DFT results

DFT-r2SCAN gives Y3IrAl3SnSi (space group P-6) an average imaginary part of the interband relative permittivity (800–2500 nm) of 12. DFT-r2SCAN gives Rh2SiBi (space group Pmc21) an average imaginary part of the interband relative permittivity (800–2500 nm) of 25. DFT-r2SCAN predicts that Mg5NiAu4 (space group P4/mmm) has an average imaginary part of the interband relative permittivity (800–2500 nm) of 35. DFT-r2SCAN gives BaHf2CuP4 (space group Cmcm) an average imaginary part of the interband relative permittivity (800–2500 nm) of 14. DFT-r2SCAN gives CaPd3PtB (space group P6/mmm) an average imaginary part of the interband relative permittivity (800–2500 nm) of 31. DFT-r2SCAN predicts that La2Pt4SnSb3 (space group P-4m2) has an average imaginary part of the interband relative permittivity (800–2500 nm) of 23. DFT-r2SCAN gives VPtAl2 (space group P4/mmm) an average imaginary part of the interband relative permittivity (800–2500 nm) of 27. DFT-r2SCAN gives NbGaSb (space group P4/nmm) an average imaginary part of the interband relative permittivity (800–2500 nm) of 21. DFT-r2SCAN gives WMo4Cr (space group P4/mmm) an average imaginary part of the interband relative permittivity (800–2500 nm) of 50. DFT-r2SCAN predicts that NbFeCoIr (space group Pmmm) has an average imaginary part of the interband relative permittivity (800–2500 nm) of 26. DFT-r2SCAN predicts that Rh6IrPt5 (space group Immm) has an average imaginary part of the interband relative permittivity (800–2500 nm) of 68. DFT-r2SCAN predicts that YTiNi (space group P4/nmm) has an average imaginary part of the interband relative permittivity (800–2500 nm) of 23. DFT-r2SCAN predicts that CaB2C (space group P42/mbc) has an average imaginary part of the interband relative permittivity (800–2500 nm) of 18. DFT-r2SCAN predicts that Co2NiPtN (space group P4/mmm) has an average imaginary part of the interband relative permittivity (800–2500 nm) of 38. DFT-r2SCAN gives La2Pd4GeSb3 (space group P-4m2) an average imaginary part of the interband relative permittivity (800–2500 nm) of 27. DFT-r2SCAN gives Ti2RuIr (space group P4/mmm) an average imaginary part of the interband relative permittivity (800–2500 nm) of 24.